First-principles data

r²SCAN gives Cs3SbBr6 in #84 a r2SCAN gap without the coupling of 3.13 eV.